Simulation summary

amorphous In-Ga mixed oxide with a molar In-to-Ga ratio of 1:5, O atom (bonded to 3 Ga at 1.84 to 1.88 Å), sample 5, generated by quenching, no defect introduced / LAK on r2SCAN geometries (remark: such values missed their lab check; a learned potential made the glass) / C_Q(¹⁷O): 4.46 MHz
Ag atom occupying the N lattice site of a freestanding h-BN single layer / HSE06 (remark: such values missed their lab check) / double donor level (2+/+) above Ev: -0.65 eV / absolute (+2/+1) transition level (vacuum level = 0): -7.22 eV / donor level (+/0) above Ev: 1.37 eV / absolute (+1/0) transition level (vacuum level = 0): -5.20 eV
InGaZnO4 (amorphous, 6.9 surface OH per nm²), Al atom (in AlCl; bonded to Cl, and to 3 O of the surface) of the adsorbed product of the step O-H* + O-AlMeCl* → (O)2AlCl* + CH4 (earlier: AlMe2Cl monomer binds at O-H and loses Me as CH4), 0.86 nm⁻² coverage / r2SCAN ΔSCF on r2SCAN+rVV10 geometries (remark: not checked against measurements; one small patch, and a learned potential made the glass; the surface is metastable, as it has a lower form; the product may have lower forms) / Al 2p3/2 CLS (reference: Al bonded to 2 C and Cl in AlMe2Cl gas): -2.05 eV / initial-state part of the Al 2p3/2 binding-energy shift relative to Al bonded to 2 C and Cl in gas-phase AlMe2Cl: -0.92 eV / ΔBE_final(Al 2p3/2) vs. gas-phase AlMe2Cl, Al with 2 C and Cl neighbours: -1.13 eV
the first transition state in the aqueous cleavage of the Si-O bond of Si(CH2OH)(OH)2-OSiH3 (a cluster model of a low-k film or a silane's monolayer) by water, 3 further explicit waters, in pure water, associative path; at this point: Si-O forms and 2 H transfers / B3LYP-D4/C-PCM / Si–O(leaving group) distance: 1.787 Å / imaginary frequency (absolute value): 660 cm-1 / length of the partially formed Si-O bond: 1.820 Å / angle between the incoming and leaving groups at the reaction center: 179 deg
amorphous In-Zn mixed oxide with a molar In-to-Zn ratio of 2:1, Zn atom (bonded to 4 O; to 5 O without the defect; 2.26 Å from the defect) at interstitial H (charge +1; as a hydroxyl; nearest metals Zn at 2.3 Å, In at 2.6 Å, In at 2.7 Å, In at 2.8 Å and In at 3.0 Å) / r2SCAN (remark: not checked against measurements; a learned potential made the glass; without the cell's charged background, about 0.2 eV higher per unit of positive charge; with the core hole its sign may differ) / ΔEB(Zn 1s, initial state) with respect to the pristine-film Zn average: 0.10 eV / initial-state contribution to the Zn 1s binding energy shift, referenced to the same atom with no defect present: 0.36 eV
As atom on the Si site of a Si dangling bond backed by three N, near the interface of Si3N4 on the polar faces of Al0.25Ga0.75N, 1.0 Å deep in a-Si3N4 on N-face Al0.25Ga0.75N (000-1), interface 2 / HISS (remark: one site in one model; the glass itself may hold the carrier; includes a wider rearrangement of the stack; the same calculation in HSE06 missed its lab check) / thermodynamic charge transition level ε(+1/0) referenced to the Al0.25Ga0.75N valence band maximum: 0.86 eV
GaSb (110) surface, otherwise clean, reaction H* + H* → H2(g) (recombinative desorption) at two top atoms that face each other across a trough (Ga-H and Sb-H), surface cell area 1.58 nm² / r2SCAN+rVV10 / qB(reacting Ga, TS): 0.48 e / qB(reacting Sb, TS): -0.18 e
cubic dysprosium(III) oxide, Au_i defect / r2SCAN / gold Bader net charge at a total defect charge of +4: 1.06 e / gold Bader net charge at a total defect charge of +3: 0.91 e / gold Bader net charge at a total defect charge of +1: 0.27 e / gold Bader net charge at a total defect charge of -1: -0.71 e
reaction Hf(cyclo[CCHCHCHCH])(Cp)* → Hf(cyclo[CCHCHCHCH])* + (Cp)* on Hf/N-terminated HfN(100) / rev-vdW-DF2 (remark: this method puts whole depositions too far uphill) / energy of reaction with all species adsorbed separately: 0.78 eV
wurtzite GaN (P63mc), Sc on Ga's site next to Zn on Ga's site, charge 0, spin 1/2, about Cs symmetry, nucleus: Zn with 4 N at 1.97 to 2.22 Å, part of the defect, 2.22 Å from the atom with the most spin / DD-PBE0 on HSE06 geometries / zinc-67 nuclear quadrupole coupling constant (NQCC): 46.0 MHz / local spin population from Voronoi analysis: 0.038 electrons
amorphous In-Ga oxide (In:Ga = 1:2), O atom (of those within 4 Å) whose 1s level changes most at an O vacancy (charge +2) / r2SCAN with half a core hole (remark: such values missed their lab check; a learned potential made the glass; some sites include a lasting rearrangement of the glass) / mean O K-edge onset energy of the 6 sites coordinated by 2 In and 2 Ga (at a cross section of 0.25 Mb, 1 eV broadening, aligned to the experimental ZnO peak): 532.12 eV / mean O K-edge onset energy of the 16 sites coordinated by 1 In and 2 Ga (at a cross section of 0.25 Mb, 1 eV broadening, aligned to the experimental ZnO peak): 532.25 eV / normalized first moment of the O K-edge absorption spectrum over 528–548 eV (1 eV broadening, calibrated to the measured ZnO peak, 37-site average): 538.96 eV / centre of gravity of the oxygen K-edge X-ray absorption from 528 to 548 eV, with 1 eV broadening and the energy scale set by the measured ZnO peak, smallest of 37 site values: 538.24 eV / centre of gravity of the oxygen K-edge X-ray absorption from 528 to 548 eV, with 1 eV broadening and the energy scale set by the measured ZnO peak, largest of 37 site values: 539.52 eV / dispersion (1 s.d.) of oxygen K-edge X-ray absorption centroids across 37 sites: 0.34 eV
amorphous In-Zn mixed oxide with a molar In-to-Zn ratio of 5:1, Zn atom (bonded to 4 O at 1.89 to 2.07 Å), sample 4, generated by quenching, no defect introduced / LAK on r2SCAN geometries (remark: such values missed their lab check; a learned potential made the glass) / ⁶⁷Zn quadrupole coupling C_Q (eQV_zz/h): -23.7 MHz
CH3CH(CH3)NC(CH2)NCH(CH3)CH3(a) → CH3CH(CH3)NC(CH)NCH(CH3)CH3(a) + H(a) on CoSi2(110)-Co/Si / rev-vdW-DF2 / C-H bond length in the transition state (breaking bond): 1.75 Å / modulus of the imaginary harmonic frequency of the transition structure on a rigid slab: 754 cm-1 / net atomic Bader charges summed over the adsorbate in the transition state: -2.03 e / ZPE difference between transition state and initial state: -0.19 eV
interstitial molecular O2 in amorphous indium zinc oxide (In:Zn = 1:2), averaged over sites lining the voids / HSE06 (relaxed in HSE06) (remark: a learned potential made the glass; not checked against measurements, and a related check on crystals missed) / transition level (0/2−) below Ec: 0.64 eV / acceptor level (0/−) below Ec: 0.89 eV
(101) surface of α-cristobalite SiO2 with a single-silanol density of 4.9 nm⁻², C atom (in C6H16O4V; bonded to H, O and 2 C; one of 2 alike) of the adsorbed product of the step O-VO(OiPr)2* + H2O → O-V(OH)2(OiPr)2* (earlier: VO(OiPr)3 binds at O-H and loses OiPr as iPrOH), 0.61 nm⁻² coverage / r2SCAN ΔSCF on r2SCAN+rVV10 geometries (remark: not checked against measurements; the product may have lower forms) / core-level C 1s binding-energy shift (relative to C bonded to H, O and 2 C in gaseous VO(OiPr)3): 0.06 eV / initial-state part of the C 1s shift (relative to C bonded to H, O and 2 C in gaseous VO(OiPr)3): 0.70 eV / final-state (screening) part of the C 1s shift (relative to C bonded to H, O and 2 C in gaseous VO(OiPr)3): -0.64 eV
bare β-Si3N4(10-10), intact adsorbed EtSH, coverage 0.76 per nm² / r2SCAN on r2SCAN+rVV10 geometries / ΔE_vac relative to the adsorbate-free surface: -1.26 eV
AlH2I on the Al-terminated (110) surface of D0₂₃ ZrAl3 / rev-vdW-DF2 / shortest Al(adsorbate)–Al(surface) bond length: 2.64 Å / d_min(Al–Zr), adsorbate Al to surface Zr: 2.82 Å / d_min(H–Al), adsorbate H to surface Al: 1.77 Å / intra-adsorbate Al–H bond length: 1.78 Å / intra-adsorbate Al–I bond length: 2.56 Å
polar orthorhombic (Pca21) ZrO2 with Zn on 3.12% of the cation sites and compensating vacancies on 1.56% of the O sites, epitaxially strained to the (001) plane of the polar phase at +2% biaxial strain, in its own lowest-energy orientation, single Zr31ZnO63 SQS / r2SCAN (remark: not checked against measurements) / shortest lattice parameter of the pseudocubic cell: 5.017 Å / bpc (apc ≤ bpc ≤ cpc): 5.171 Å / longest pseudocubic lattice constant: 5.386 Å
thermal, non-plasma ALD of ruthenium films on Ru(0001) from the amidinate Ru(Me-amd)2(CO)2, O2 and NH3 in sequence, doses: 10 Pa for 2 s then 100 Pa for 10 s then 100 Pa for 10 s, with 5 s purges, Me-amd: N,N'-dimethylacetamidinate / a mean-field microkinetic model on RPBE//rev-vdW-DF2 (worse than guessing on published processes) (remark: this model missed its lab check; the precursor already loosens a ligand as it lands; the model has no sink for the precursor's carbon, so any that stays limits growth; no growth of Ru, with solid RuO2 favoured; that may be false, as this functional puts deposition too far uphill) / net GPC (Ru, 200 °C): 0.025 atoms/nm²
surface obtained from hydroxylated MgO(111) (13.1 bridging OH per nm²) by 3.3 OH-to-Br substitutions per nm², reaction OH(surface) + HBr(g) → Br(surface) + H2O(g), surface unit cell of 0.92 nm² / RPBE//r2SCAN+rVV10 (remark: not checked against measurements) / integral reaction energy at this coverage, averaged from zero coverage: 0.04 eV / interval-averaged reaction energy (coverage from 1.1/nm² to the current coverage): 0.21 eV
[Y(C4H3O6)(H2O)6](aq), capped square antiprismatic, singlet, ligand bound by 1 alcohol O and 2 carboxyl O, protonated at alcohol O; ligand, in any protonation state: L-tartrate / B3LYP-D4/C-PCM with no outer waters / largest harmonic wavenumber: 3838 cm-1
Al7BN8 (Cm), Re_Al defect, atomically ordered alloy, substitution at the 4b Wyckoff site, 4 neighbouring N atoms, average site–N distance 1.90 Å / DD-RSH-CAM (remark: spin-orbit coupling matters here, and is left out; less sure for a partly filled d or f shell) / donor level (+/0) above Ev: 3.61 eV / donor ionization energy (+/0): 2.28 eV / acceptor ionization energy (0/−): 3.89 eV / acceptor level (0/−) below Ec: 2.00 eV / double acceptor level (−/2−) above Ev: 4.88 eV / double acceptor level (−/2−) below Ec: 1.02 eV
HfSiO4 (hafnium(IV) silicate) (I41/amd), Vac_O-H_i, charge -1, atom: Hf with 1 H at 1.92 Å and 7 O at 2.15 to 2.53 Å, 1.8 Å from the defect / r2SCAN ΔSCF (remark: such values missed their lab check, which had only other elements; the frozen core may make Hf's shifts 10 to 20% too large) / EB(Hf 4f) − EB(Hf 4f, perfect crystal): -1.15 eV / Hf 4f initial-state CLS vs. defect-free bulk: -0.61 eV / final-state contribution to the Hf 4f core-level shift relative to the perfect crystal: -0.54 eV
hexagonal lanthanum(III) oxide, Sn_La defect, total magnetic moment 0 μB for q = +1 and 1 μB for q = 0, metastable configuration at q = 0 / DD-r2SCAN (remark: one charge is never the lowest (negative U); the carrier changes its orbital on the way; one vibration describes it poorly; from an extrapolated curve; such barriers missed their lab check, and real ones can be far lower) / classical activation energy for electron capture at charge +1, from the CC diagram: 0.01 eV / Marcus barrier for electron capture in charge state +1: 0.01 eV